We ran r2SCAN with HSE06 band edges on Re_Si in zinc-blende Ge0.5Si0.5 (remark: unreliable, as a larger cell changes the relaxation energy greatly) and found that its mean phonon energy ħω for electron capture at q = 0 is 31 meV.

When Zn on B's site in cubic BP is calculated with DD-RSH-CAM (remark: a charge may not be stable; unreliable, as a larger cell changes the relaxation energy greatly; this method missed its lab check on levels), the mean phonon energy ħω for electron capture at q = 0 is 81 meV.